Simulation summary

crystal & symmetry & system & functional & remark & result \\
\hline
orthorhombic TiSi2 (titanium disilicide) & Fddd & freestanding 1.24-nm-thick (111)-oriented thin film, axes labelled so that a is shortest and c longest, 20-layer slab, both surfaces Si-terminated, cut plane 0.28 Å above the next Si layer, 4.4 F atoms/nm² in an ordered overlayer on the upper surface, T = 300 K, transport along [10-1] & PBEsol on rescaled r²SCAN geometries & not checked against measurements & ballistic conductance per unit width 5.85 G₀/nm; area-specific ballistic conductance G_bal/A 0.367 ×10¹⁵ S/m²; area-normalized ballistic conductance relative to bulk 0.627; relative conductivity σ/σ_bulk (constant-τ approximation, same τ for both) 0.308 \\
gas-phase HF activation by Ru(C6H6) through oxidative addition to yield RuH(C6H6)F & - & - & r²SCAN-D4//ωB97X-D3(BJ) (ωB97X-V for some structures) & the same calculation in ωB97M-V missed its lab check on transition metals' reaction enthalpies & ΔH_rxn at 298 K -193.8 kJ mol⁻¹ \\
GaN (gallium nitride) & - & Fe-vacancy pair (Fe_Ga–V_N), overall spin moment 5 μB when the defect charge is +1, 4 μB when it is 0 & DD-r²SCAN + one-dimensional multiphonon theory with HSE06 coupling & from an extrapolated curve; other routes probably dominate; such values missed their lab check badly, and real capture can be far faster & direct multiphonon electron capture cross-section at 300 K, charge state +1 1.5e-21 cm² \\
substitutional In at the Ti site 1.1 Å below the Si/Ti-terminated Ti5Si3(0001) surface & - & - & RPBE on rescaled rev-vdW-DF2 geometries & the same calculation in rev-vdW-DF2 missed its lab check on pure metals & substitution energy of In for Ti (In referenced to gas-phase InH3 minus 3/2 H2, Ti to solid Ti) 0.46 eV; segregation energy E_seg with respect to the same type of site at a depth of 3.8 Å (negative if this site is favoured) -0.46 eV \\
reaction NiCp(NO)* → Ni(NO)* + (Cp)* on Ni/Si-terminated NiSi(111) precovered with 7.8 Ni per nm² & - & 1.16 nm² surface supercell & optB88-vdW//rev-vdW-DF2 & the same calculation in rev-vdW-DF2 missed its lab check on clean surfaces' barriers; it binds differently on the clean surface & transition-state energy relative to that on the clean surface, both referenced to the gas phase -1.07 eV \\
a-SiO2 with a free-OH surface coverage of 1.4 groups/nm² & - & etch step (*O)2SiF2 + HF(g) + NH3(g) → (*O)SiF3 + *OH + NH3(g) (HF breaking the Si-O back bond, with NH3 as the proton's relay; once the site has reacted with 1 HF), central Si with r(Si–F) = 1.58, 1.58 Å and r(Si–O) = 1.59, 1.60 Å before reaction, scissile bond 1.60 Å, A_cell = 1.45 nm² & HSE06-D3(BJ)//r²SCAN+rVV10 with a ωB97M-V cluster correction & not checked against measurements; a better way to the gas may need less; one patch of a glass that a learned potential made; one site of one small amorphous model; the surface is metastable, as it has a lower form & desorption energy of the gas-phase product 0.62 eV \\
N diffusion from a deeper to a shallower site at Co/Si-terminated CoSi(100) & - & 1.3 N/nm², most stable site at 2.15–4.3 Å depth → most stable site at depth ≤ 2.15 Å & rev-vdW-DF2 + harmonic transition-state theory & not checked against measurements; a lower route may have been missed & base-10 logarithm of the rate constant in s⁻¹ at 200 °C 3.0; base-10 logarithm of the rate constant in s⁻¹ at 300 °C 4.8; base-10 logarithm of the rate constant in s⁻¹ at 400 °C 6.1 \\
gas-phase abstraction Ru(chd)(CO)3 + O → Ru(cyclo[CH2CHCHCHCHCH])(CO)3 + OH & - & chd: 1,3-cyclohexadiene & ωB97X-D3(BJ) & - & distance between the C and H atoms of the reacting bond in the first reactant 1.10 Å; Mayer bond order (MBO) of the reactive C–H bond in the first reactant 0.94; q_Hirshfeld(Ru) in the first reactant 0.28 e; Hirshfeld charge of the reaction-site C atom in the first reactant -0.08 e \\
SrTiO3 in the cubic Pm-3m structure with 12.5% of the Ti atoms replaced by Hf (2.1×10²¹ cm⁻³) & - & neutral dopants arranged periodically, fixed undoped r2SCAN cell, without spin-orbit interaction & HSE06 on r²SCAN geometries & not checked against measurements; forms that distort the whole host were lower & number of free carriers per dopant atom in the host bands 0.00; theoretical gap between occupied and unoccupied bands of the doped supercell at the sampled k-points 3.423 eV \\
fluorinated m-HfO2(-111) slab with 18.3 F atoms per nm² of surface & - & C atom (bonded to 3 H and N; C-N 1.45 Å; one of 2 alike) of intact adsorbed Hf(NEtMe)4, surface concentration Γ = 0.76 nm⁻² & HSE06 ΔSCF on r²SCAN+rVV10 geometries & its lab check passed, but had no case like this; the surface is metastable, as it has a lower form; a bond of the surface opens & C 1s BE (vs. E_vac of the adsorbate-free surface, one-point calibration to experiment) 292.00 eV \\
single Cl adatom on the Au(100) surface & - & - & RPBE & not checked against measurements & adsorption energy relative to the free atom (negative = bound) -2.292 eV \\
aqueous Zr(OH)F2-OZr(OH)3 + H3PO4 reaction (Zr–O cleavage, ZrO2 cluster model) & - & 3 additional explicit H₂O, etchant at 1 mol L⁻¹, path starting with binding of the new group at the metal center & LC-ωPBE-D3(BJ)/SMD//B3LYP-D4 & this method missed its lab check; includes the metal's uptake of water; the metal may hold too few waters; forms with a further bridge, which can be much lower, were left out & G_rel of intermediate 3 (bond intact, new non-H2O ligand on metal, zero at separated reactants, 25 °C) -144.8 kJ mol⁻¹; Gibbs free energy of the fourth transition state (Zr-O bond cleavage) relative to the separated reactants at 25 °C -97.1 kJ mol⁻¹; Gibbs energy ΔG of the post-reactive complex relative to the reactants at infinite separation (25 °C) -112.9 kJ mol⁻¹ \\
a-In–Ga–Zn–O with cation ratio In:Ga:Zn = 1:2:1 & - & H atom (of a hydroxyl; nearest O at 0.974 and 2.38 Å; its O has In at 2.16 Å (which has 5 O), In at 2.24 Å (5 O), In at 2.65 Å (5 O)) at an O vacancy holding two H (charge +2; as one H on metal and a hydroxyl; the missing O was bonded to 2 In, 1 Ga and 1 Zn; nearest metals Zn at 2.0 Å, In at 2.2 Å, In at 2.3 Å, Ga at 2.5 Å and In at 3.4 Å) & DFT-r2SCAN & such values missed their lab check, which had only other elements; a learned potential made the glass & C_Q(²H) 0.276 MHz; electric-field-gradient (EFG) asymmetry η 0.05 \\
bare Ta(110) & - & 0.92 nm² cell & RPBE//r²SCAN+rVV10 & - & work function 4.63 eV \\
process HF + Cd(OH)(TeH)(H2O)2 → CdF(OH)(H2O)2 + TeH2 in the aqueous phase & - & in pure water, 1 M undissociated molecules, continuum solvation only & DLPNO-CCSD(T)/CBS//B3LYP-D4 plus ωB97M-V/SMD solvation & checked against only a few measurements; the continuum hydrates HF too weakly & Gibbs free energy change for the reaction at 25 °C 60.0 kJ mol⁻¹ \\
gas-phase dissociative electron attachment e⁻ + S(NHMe)(NEtMe) → S(NEtMe)⁻ + NHMe & - & - & ωB97M-V//ωB97X-D3(BJ) & not checked against measurements & thermodynamic threshold (T = 0 K) 1.05 eV \\
a-In–Ga–Zn–O with cation ratio In:Ga:Zn = 1:3:2 & - & Ga atom (bonded to 5 O; 2.43 Å from the defect) at an O vacancy (charge +2; the missing O was bonded to 1 In and 2 Ga; nearest metals In at 2.2 Å, Ga at 2.4 Å, Ga at 2.8 Å, Ga at 2.9 Å and Zn at 3.0 Å) & DFT-r2SCAN & not checked against measurements; a learned potential made the glass; without the cell's charged background, about 0.2 eV higher per unit of positive charge; with the core hole its sign may differ & initial-state chemical shift of the Ga 1s binding energy from its mean in the defect-free film 0.21 eV; initial-state Ga 1s core-level shift (CLS) from the same atom's binding energy in the pristine structure 0.27 eV \\
monoclinic ZrO2 & P21/c & Pd on Zr's site, charge +1, spin 1/2, about C1 symmetry, nucleus: O with 3 Zr at 2.05 to 2.21 Å, 2.76 Å from the atom with the most spin & DFT-HSE06 & a lower, rearranged state exists; the sign means little, as η is near 1 & C_Q(¹⁷O) 1.19 MHz; EFG asymmetry (V_xx − V_yy)/V_zz 0.99 \\
AlN (aluminum nitride) & - & Hf-S pair (Hf_Al–S_N), charge 0, spin 1, about C3v symmetry, nucleus: N with 4 Al at 1.93 to 1.96 Å and 1 Hf at 2.45 Å, 2.45 Å from the atom with the most spin & DFT-HSE06 & - & ¹⁴N principal hyperfine coupling constant (smallest in magnitude) -0.80 MHz; ¹⁴N principal hyperfine coupling constant (middle by magnitude) -0.80 MHz; ¹⁴N HFC tensor principal value of greatest magnitude -2.49 MHz; core spin-polarisation contribution to the ¹⁴N Fermi contact term -0.35 MHz \\
N_O near the a-Al2O3/a-InGaZnO4 interface & - & 6.6 angstroms inside the InGaZnO4 (amorphous) from interface 2 & TASK & one site in one model; a metastable level in HSE06; the glass itself may hold the carrier; includes a wider rearrangement of the stack; its depth differs with its charge; the same calculation in HSE06 missed its lab check & (+1/0) charge transition level above the VBM of amorphous InGaZnO4 0.38 eV \\
Cd-doped InAlP2 (P-4m2, 1.4×10²¹ cm⁻³, 12.5% of In sites substituted) & - & non-SOC calculation, ordered alloy host at its undoped r2SCAN lattice constants, periodic neutral impurity array & LAK on r²SCAN geometries & not checked against measurements & E_VBM − E_F 0.249 eV; E_CBM − E_F 2.519 eV \\
aqueous In-P scission with OH⁻ as the etching species (In(OH)2(H2O)-PH2 cluster for InP) & - & with 3 extra water molecules treated explicitly, 1 mol L⁻¹ etchant, via hydrolysis & ωB97M-V/SMD//B3LYP-D4 & this method missed its lab check; the change with temperature is unreliable; the metal has fewer neighbors than in many solids, so may react far more easily than its film; the metal may hold too few waters; ωB97M-V's barriers on metals are below measured ones & effective activation Gibbs energy at 80 °C (maximum rise above the lowest preceding minimum, reactants included) 103.8 kJ mol⁻¹; log10 k (Eyring, per bond, k in s⁻¹, 80 °C, 1 M etchant) -2.5 \\
ALD surface step N2H4* + F* → NH2NH* + HF* on Ir(211) with 12.8 nm⁻² of preadsorbed F & - & 1.09 nm² surface supercell & rev-vdW-DF2 & this method missed its lab check on clean surfaces' barriers; the layer rearranges into a higher form than its reference, and a lower one may exist; an adsorbed state may be short-lived & reverse E_a relative to isolated adsorbed products 0.74 eV \\
H_i in a-In-La-O (In:La = 5:1) & - & sample of 12 electron-trapping sites, Fermi energy at the conduction band edge & HISS & a learned potential made the glass; not checked against measurements & share of sites most stable in charge state +1 92 %; share of sites most stable in charge state -1 8 % \\